First-principles data

optB86b-vdW gives the bilayer of WSSe (S-W-Se from the bottom) over WSSe (Se-W-S from the bottom) at the stacking midway between AbA BcB and AbA CaC (8 GPa pressure applied perpendicular to the layers, first letter is the lowest site, anion sites in capitals) (remark: not checked against measurements; sensitive to the choice of valence shells) an energy (enthalpy) relative to AbA BcB stacking of 60.38 meV per unit cell and an interlayer spacing between the facing atomic planes of 2.623 Å.
optB86b-vdW gives the bilayer of MoSSe (S-Mo-Se from the bottom) over MoSSe (Se-Mo-S from the bottom) at the stacking midway between AbA BcB and AbA CaC (1 GPa pressure applied perpendicular to the layers, first letter is the lowest site, anion sites in capitals) (remark: not checked against measurements; sensitive to the choice of valence shells) an energy (enthalpy) relative to AbA BcB stacking of 23.21 meV per unit cell and an interlayer spacing between the facing atomic planes of 2.990 Å.